Computed values

r²SCAN predicts that Hf2FeCoIr2Ga2 (P-4m2) has a shear modulus μ of 71.8 GPa, a modulus of elasticity of 186 GPa, a Poisson's ratio (μ) of 0.30, a mass per unit volume of 13.9 g/cm³, a bulk modulus B of 154 GPa and an A^U of 1.1.